Relaxed structures from a DFT study of S on P's site at the P core of the 90° Shockley partial in InP (F-43m)

They can include metastable forms and reference structures, such as a clean host or a free molecule. Learned potentials proposed many of the starting structures, and made any amorphous part.

The defect in the dipole's cell (In288P287S, charge -1), relaxed in r2SCAN:
576
Lattice="20.4103 -20.5032 0.021 22.9027 20.5032 -0.0398 0 0 16.707" pbc="T T T"
P 11.413 -10.685 0.009
P 21.14 -7.266 0.008
P 28.301 -7.267 0.017
In 8.954 -6.369 0.007
In 23.55 -6.398 0.009
In 30.7 -6.438 0.036
P 8.854 -3.813 0.007
P 23.692 -3.842 0.014
In 18.935 -2.993 0.004
In 26.098 -2.958 0.004
P 19.365 -0.459 0
P 26.511 -0.423 0.003
In 8.184 0.407 0.03
In 21.771 0.436 -0.01
P 22.071 2.986 0.002
P 29.326 2.961 0.013
In 17.378 3.892 0.002
In 24.49 3.858 0.003
P 31.874 6.317 0.016
P 17.444 6.435 0.005
P 24.6 6.417 -0.001
In 19.834 7.278 -0.002
In 27.019 7.269 0.005
P 12.645 9.795 -0.016
P 19.844 9.829 -0.005
P 27.053 9.831 -0.011
In 15.04 10.627 0.02
In 22.238 10.692 -0.016
In 29.475 10.68 -0.006
P 29.443 13.244 -0.027
In 17.391 14.025 -0.021
P 30.771 -3.889 0.053
P 3.533 -0.44 0.055
In 31.81 3.718 0.077
P 15.005 13.175 0.06
In 14.546 0.59 0.201
In 33.159 -3.106 0.262
P 33.862 -0.637 0.838
In 12.055 0.593 1.465
P 35.94 -0.635 1.704
P 12.756 -3.722 1.927
In 12.675 -6.301 2.025
In 40.867 0.449 2.013
P 11.422 3.037 2.015
In 6.752 3.895 2.029
In 9.062 7.28 2.033
P 20.847 16.637 2.032
In 23.231 17.509 2.031
P 22.856 20.056 2.032
P 17.621 -17.507 2.065
In 20.031 -16.648 2.08
P 19.91 -14.094 2.084
P 27.079 -14.061 2.067
In 15.021 -13.273 2.086
In 22.317 -13.241 2.088
P 15.034 -10.692 2.086
P 22.286 -10.685 2.09
P 29.446 -10.683 2.083
In 31.859 -9.907 2.094
In 10.214 -9.77 2.102
In 17.461 -9.829 2.092
In 24.685 -9.819 2.094
P 31.847 -7.373 2.102
P 17.518 -7.262 2.101
P 24.721 -7.266 2.097
P 10.233 -7.181 2.093
In 19.945 -6.409 2.098
In 27.121 -6.415 2.1
P 27.219 -3.861 2.098
P 5.226 -3.815 2.093
P 20.096 -3.85 2.11
In 36.506 -3.136 2.064
In 22.521 -2.971 2.099
In 29.614 -3.024 2.12
In 7.649 -2.914 2.134
In 15.284 -2.933 2.063
P 29.958 -0.48 2.058
P 15.906 -0.446 2.123
P 22.895 -0.428 2.104
In 4.783 0.431 2.121
In 18.281 0.416 2.117
In 25.318 0.457 2.069
P 4.388 2.977 2.063
P 18.508 2.973 2.09
P 25.685 3.001 2.098
In 35.519 3.715 2.053
In 20.9 3.847 2.096
In 28.14 3.839 2.106
In 13.785 3.938 2.051
P 35.497 6.315 2.054
P 21.006 6.405 2.089
P 28.232 6.406 2.096
P 13.838 6.473 2.083
In 30.674 7.224 2.107
In 16.246 7.255 2.092
In 23.406 7.278 2.088
P 16.247 9.799 2.101
P 23.438 9.838 2.076
P 30.707 9.812 2.08
In 18.638 10.655 2.084
In 25.848 10.701 2.075
P 18.591 13.206 2.072
P 25.814 13.262 2.059
In 20.974 14.082 2.059
In 28.231 14.127 2.063
In 34.229 -6.555 2.202
P 7.237 -0.376 2.249
P 33.011 2.861 2.214
P 34.172 -4.024 2.369
In 32.29 0.391 2.589
P 12.321 -0.42 3.858
In 37.099 0.426 3.913
P 39.581 -0.438 4.019
P 13.862 -7.185 4.148
In 11.648 -2.886 4.087
In 1.141 0.435 4.138
In 28.814 0.424 4.113
P 14.92 2.969 4.126
P 36.847 2.968 4.11
P 7.871 3.104 4.141
In 39.285 3.836 4.106
In 10.262 3.937 4.114
P 10.253 6.478 4.124
In 34.303 7.235 4.148
P 22.18 13.231 4.147
P 29.512 13.315 4.146
In 24.58 14.093 4.146
P 24.445 16.648 4.125
In 19.645 17.525 4.103
P 21.225 -17.519 4.168
In 23.625 -16.661 4.177
P 16.274 -14.106 4.166
P 23.504 -14.107 4.177
In 25.899 -13.251 4.174
In 18.695 -13.249 4.171
P 11.42 -10.68 4.184
P 18.677 -10.689 4.175
P 25.853 -10.7 4.18
In 28.25 -9.873 4.176
In 13.834 -9.77 4.165
In 21.091 -9.832 4.178
P 21.142 -7.274 4.182
P 28.247 -7.333 4.187
In 30.661 -6.598 4.193
In 16.314 -6.369 4.185
In 23.547 -6.402 4.183
In 9.033 -6.238 4.185
P 30.631 -4.077 4.182
P 37.714 -3.909 4.157
P 16.432 -3.806 4.197
P 23.685 -3.848 4.187
P 9.069 -3.631 4.193
In 3.944 -2.991 4.172
In 18.901 -2.972 4.194
In 26.089 -2.981 4.185
P 3.544 -0.448 4.167
P 26.423 -0.434 4.183
In 14.719 0.396 4.201
In 21.764 0.438 4.22
P 22.077 2.988 4.188
P 29.343 2.951 4.207
In 17.312 3.818 4.17
In 24.492 3.866 4.184
P 31.875 6.347 4.222
P 17.411 6.376 4.177
P 24.611 6.428 4.177
In 19.805 7.241 4.176
In 12.652 7.282 4.174
In 27.03 7.292 4.176
P 12.642 9.819 4.18
P 19.832 9.797 4.168
P 27.078 9.86 4.163
In 15.055 10.595 4.2
In 22.225 10.673 4.165
In 29.504 10.732 4.159
P 15.039 13.13 4.235
In 17.4 14.039 4.163
P 19.342 -0.439 4.259
In 31.841 3.763 4.297
In 32.925 -3.139 4.436
In 8.358 0.586 4.38
P 32.242 -0.651 5.076
In 10.842 0.586 5.654
P 30.2 -0.625 6.002
P 36.177 -0.505 6.05
In 40.823 0.432 6.119
P 17.598 -17.519 6.239
P 15.055 -10.656 6.249
In 36.52 -3.054 6.226
P 11.427 3.035 6.179
In 35.639 3.843 6.244
In 13.818 3.853 6.23
P 13.831 6.41 6.247
P 35.558 6.405 6.234
In 9.064 7.276 6.226
P 18.602 13.191 6.241
P 25.803 13.246 6.236
In 20.977 14.092 6.23
In 28.219 14.104 6.23
P 20.844 16.651 6.195
In 23.229 17.523 6.208
P 22.855 20.073 6.177
In 20.015 -16.663 6.254
P 19.901 -14.104 6.263
P 27.079 -14.066 6.277
In 22.31 -13.251 6.267
In 15.072 -13.223 6.256
P 22.279 -10.692 6.27
P 29.448 -10.681 6.269
In 31.854 -9.882 6.295
In 10.218 -9.766 6.271
In 17.482 -9.815 6.262
In 24.678 -9.826 6.265
P 17.535 -7.256 6.259
P 24.712 -7.273 6.274
P 31.846 -7.343 6.305
P 10.234 -7.179 6.271
In 34.245 -6.555 6.332
In 19.96 -6.405 6.271
In 27.115 -6.443 6.278
In 12.675 -6.301 6.262
P 20.112 -3.85 6.271
P 27.196 -3.89 6.283
P 5.204 -3.845 6.254
P 12.745 -3.717 6.271
In 29.591 -3.117 6.255
In 22.537 -2.976 6.282
In 7.615 -2.922 6.259
In 15.253 -2.915 6.31
P 6.99 -0.434 6.314
P 22.948 -0.437 6.294
In 4.621 0.424 6.293
In 18.12 0.427 6.337
In 25.353 0.463 6.297
P 4.377 2.982 6.253
P 18.481 2.972 6.269
P 25.685 3.008 6.278
In 20.886 3.837 6.271
In 6.752 3.887 6.257
In 28.126 3.859 6.266
P 20.998 6.399 6.268
P 28.229 6.421 6.268
In 16.232 7.225 6.267
In 23.401 7.269 6.265
In 30.66 7.271 6.284
P 16.251 9.769 6.28
P 23.433 9.829 6.255
P 30.701 9.844 6.256
In 18.638 10.64 6.255
In 25.844 10.686 6.252
P 34.213 -4.016 6.407
P 15.658 -0.378 6.43
P 33.223 2.936 6.381
In 33.892 0.456 6.673
P 10.572 -0.437 8.031
In 37.374 0.396 8.113
P 21.211 -17.521 8.348
P 16.281 -14.094 8.349
In 25.892 -13.199 8.349
In 13.847 -9.8 8.346
P 13.9 -7.23 8.326
P 37.716 -3.94 8.299
In 11.272 -2.905 8.26
P 39.76 -0.456 8.253
P 26.651 -0.43 8.302
In 1.099 0.426 8.348
In 29.129 0.436 8.271
P 36.879 2.929 8.308
P 7.928 2.982 8.324
P 29.393 2.982 8.326
P 14.998 3.104 8.343
In 39.289 3.848 8.304
In 10.289 3.894 8.279
P 10.25 6.441 8.308
In 12.65 7.251 8.335
In 34.31 7.251 8.329
P 27.054 9.827 8.346
In 22.236 10.696 8.342
P 29.442 13.247 8.329
P 22.183 13.254 8.327
In 17.402 14.016 8.324
In 24.587 14.108 8.323
P 24.454 16.664 8.303
In 19.653 17.491 8.29
In 23.609 -16.658 8.357
P 23.508 -14.098 8.356
In 18.7 -13.239 8.355
P 11.42 -10.667 8.364
P 18.679 -10.677 8.356
P 25.873 -10.65 8.356
In 21.095 -9.822 8.36
In 28.277 -9.813 8.354
P 21.146 -7.262 8.364
P 28.307 -7.26 8.368
In 8.954 -6.368 8.363
In 16.342 -6.396 8.354
In 23.557 -6.394 8.368
In 30.709 -6.431 8.386
P 30.785 -3.866 8.375
P 8.853 -3.813 8.364
P 16.496 -3.842 8.354
P 23.71 -3.834 8.372
In 3.964 -2.977 8.35
In 18.945 -2.987 8.37
In 26.123 -2.96 8.377
P 19.382 -0.453 8.369
P 3.527 -0.44 8.414
In 8.182 0.406 8.387
In 21.795 0.436 8.378
P 22.074 2.988 8.363
In 31.869 3.795 8.414
In 17.375 3.896 8.361
In 24.492 3.86 8.369
P 17.441 6.438 8.363
P 24.6 6.418 8.358
P 31.883 6.371 8.364
In 19.83 7.282 8.355
In 27.022 7.264 8.363
P 12.642 9.794 8.353
P 19.841 9.833 8.353
In 15.05 10.59 8.365
In 29.473 10.684 8.35
P 15.029 13.128 8.389
In 33.204 -3.131 8.55
In 14.542 0.591 8.559
P 33.997 -0.667 9.024
In 12.052 0.594 9.82
P 36.01 -0.642 10.011
P 12.757 -3.72 10.282
P 17.613 -17.511 10.428
In 20.024 -16.651 10.439
P 19.91 -14.095 10.442
P 27.079 -14.056 10.423
In 15.029 -13.27 10.44
In 22.317 -13.238 10.444
P 15.041 -10.689 10.44
P 22.292 -10.68 10.445
P 29.444 -10.673 10.44
In 17.468 -9.825 10.447
In 24.692 -9.81 10.45
P 10.235 -7.18 10.449
In 12.676 -6.3 10.381
In 36.543 -3.145 10.398
In 15.285 -2.93 10.418
In 25.475 0.433 10.438
In 40.826 0.441 10.387
P 4.387 2.979 10.419
P 11.421 3.037 10.37
P 18.508 2.979 10.447
P 25.716 2.99 10.441
In 35.544 3.712 10.397
In 6.751 3.9 10.385
In 13.783 3.94 10.407
P 35.51 6.313 10.403
P 21.005 6.411 10.444
P 28.247 6.382 10.44
P 13.838 6.474 10.441
In 9.061 7.288 10.389
In 23.405 7.281 10.445
P 23.437 9.841 10.432
P 30.708 9.818 10.436
In 18.633 10.662 10.442
In 25.848 10.7 10.431
P 18.583 13.215 10.434
P 25.812 13.262 10.415
In 20.968 14.089 10.417
In 28.229 14.127 10.421
P 20.834 16.643 10.394
In 23.22 17.513 10.39
P 22.829 20.059 10.391
In 31.848 -9.881 10.456
In 10.218 -9.769 10.46
P 17.528 -7.257 10.456
P 24.737 -7.255 10.453
P 31.835 -7.341 10.473
In 34.249 -6.616 10.517
In 19.958 -6.402 10.457
In 27.137 -6.396 10.455
P 5.223 -3.815 10.45
P 20.124 -3.842 10.467
P 27.264 -3.84 10.462
In 22.556 -2.962 10.466
In 29.67 -3.004 10.473
In 7.646 -2.914 10.49
P 30.056 -0.456 10.459
P 15.907 -0.443 10.477
P 23.004 -0.425 10.454
In 4.778 0.432 10.479
In 18.28 0.421 10.474
P 33.03 2.909 10.539
In 28.171 3.806 10.456
In 20.9 3.854 10.453
In 30.678 7.234 10.469
In 16.245 7.257 10.452
P 16.245 9.802 10.466
P 34.233 -4.1 10.617
P 7.233 -0.376 10.605
In 32.422 0.42 10.666
P 12.319 -0.421 12.211
In 36.987 0.372 12.345
In 11.647 -2.886 12.441
P 39.523 -0.439 12.394
P 21.225 -17.516 12.524
In 23.625 -16.654 12.532
P 16.265 -14.121 12.523
P 23.51 -14.098 12.532
In 18.686 -13.255 12.528
In 25.905 -13.234 12.529
P 11.424 -10.69 12.538
P 18.679 -10.692 12.53
P 25.869 -10.679 12.535
In 13.835 -9.774 12.519
In 21.095 -9.829 12.534
In 28.265 -9.832 12.534
P 21.158 -7.269 12.537
P 28.277 -7.285 12.546
P 13.865 -7.188 12.501
In 16.316 -6.369 12.538
In 23.566 -6.39 12.543
In 9.033 -6.239 12.54
P 37.691 -3.895 12.533
P 16.438 -3.805 12.548
P 23.735 -3.835 12.547
P 9.068 -3.632 12.547
In 3.937 -2.989 12.528
In 18.908 -2.969 12.542
P 3.531 -0.446 12.522
In 1.124 0.434 12.496
In 21.798 0.433 12.545
P 36.821 2.934 12.474
P 14.921 2.97 12.479
P 22.09 2.986 12.531
P 7.872 3.106 12.494
In 17.311 3.825 12.525
In 39.258 3.815 12.468
In 10.262 3.941 12.468
In 24.51 3.855 12.531
P 17.409 6.384 12.538
P 24.617 6.42 12.524
P 10.254 6.483 12.477
In 19.803 7.248 12.531
In 34.311 7.222 12.504
In 12.651 7.292 12.527
In 27.038 7.278 12.521
P 12.64 9.83 12.532
P 19.828 9.804 12.525
P 27.081 9.849 12.512
In 22.222 10.678 12.52
In 29.505 10.728 12.518
P 22.173 13.236 12.505
P 29.512 13.311 12.501
In 17.385 14.054 12.524
In 24.575 14.095 12.5
P 24.436 16.65 12.482
In 19.626 17.533 12.467
In 30.675 -6.476 12.562
P 30.683 -3.934 12.59
In 26.152 -2.957 12.572
P 19.366 -0.437 12.598
P 26.601 -0.425 12.562
In 14.716 0.397 12.553
P 29.357 2.954 12.572
In 31.826 3.757 12.643
P 31.883 6.341 12.572
In 15.052 10.612 12.564
P 15.023 13.148 12.603
In 33.064 -3.183 12.668
S 33.397 -0.699 12.657
In 29.077 0.388 12.697
In 8.359 0.589 12.733
In 10.843 0.588 14.006
P 36.102 -0.484 14.549
In 40.789 0.422 14.482
P 11.428 3.037 14.531
P 22.833 20.074 14.535
P 17.588 -17.523 14.598
In 20.007 -16.664 14.608
P 19.901 -14.104 14.617
P 27.082 -14.06 14.629
In 15.046 -13.251 14.61
In 22.31 -13.245 14.619
P 15.045 -10.677 14.602
P 22.288 -10.684 14.623
P 29.452 -10.67 14.62
In 31.853 -9.857 14.64
In 10.218 -9.774 14.624
In 17.472 -9.826 14.614
In 24.688 -9.807 14.619
P 17.532 -7.265 14.611
P 24.74 -7.251 14.631
P 10.234 -7.185 14.624
In 19.958 -6.409 14.62
In 27.144 -6.387 14.639
In 12.674 -6.305 14.613
P 20.114 -3.854 14.617
P 5.204 -3.846 14.604
P 12.745 -3.72 14.622
In 22.541 -2.978 14.623
In 36.508 -3.012 14.614
In 7.615 -2.922 14.611
P 22.956 -0.439 14.627
In 4.623 0.426 14.641
In 25.371 0.448 14.615
P 4.38 2.985 14.605
P 18.485 2.971 14.616
P 25.691 3 14.626
In 20.891 3.835 14.614
In 35.585 3.77 14.605
In 6.754 3.892 14.609
In 13.819 3.856 14.582
In 28.133 3.86 14.637
P 13.833 6.412 14.596
P 21.002 6.397 14.615
P 28.229 6.421 14.621
P 35.534 6.351 14.593
In 16.23 7.239 14.627
In 9.066 7.286 14.577
In 23.406 7.265 14.61
In 30.667 7.251 14.644
P 16.244 9.787 14.646
P 23.435 9.826 14.604
P 30.704 9.829 14.611
In 18.634 10.649 14.612
In 25.846 10.682 14.599
P 18.59 13.2 14.6
P 25.804 13.242 14.584
In 20.967 14.097 14.588
In 28.219 14.103 14.582
P 20.829 16.655 14.558
In 23.216 17.526 14.565
P 31.843 -7.317 14.653
In 34.232 -6.501 14.701
P 27.295 -3.835 14.658
In 15.252 -2.917 14.658
In 29.678 -2.887 14.688
P 30.408 -0.453 14.713
P 6.991 -0.434 14.665
In 18.123 0.425 14.671
P 33.148 2.86 14.724
P 34.187 -3.958 14.791
P 15.66 -0.38 14.776
In 33.605 0.329 14.997
P 10.574 -0.437 16.382
In 37.346 0.408 16.531
In 11.273 -2.906 16.611
P 39.737 -0.453 16.631
In 28.967 0.404 16.594
In 10.291 3.895 16.63
P 24.457 16.662 16.649
P 21.213 -17.522 16.696
In 23.61 -16.658 16.707
P 16.274 -14.093 16.703
P 23.508 -14.098 16.708
In 18.695 -13.24 16.706
In 25.891 -13.199 16.701
P 18.674 -10.68 16.708
P 25.871 -10.651 16.709
In 13.838 -9.812 16.696
In 21.09 -9.825 16.71
In 28.275 -9.816 16.707
P 13.895 -7.24 16.677
In 16.336 -6.403 16.703
P 37.695 -3.934 16.678
P 16.488 -3.849 16.703
In 3.966 -2.978 16.699
In 1.107 0.427 16.69
P 36.864 2.939 16.683
P 7.93 2.983 16.674
P 15.001 3.103 16.693
In 39.276 3.851 16.658
P 10.252 6.443 16.657
In 34.291 7.228 16.679
In 12.654 7.252 16.681
P 22.185 13.25 16.675
In 24.588 14.106 16.672
In 19.635 17.495 16.658
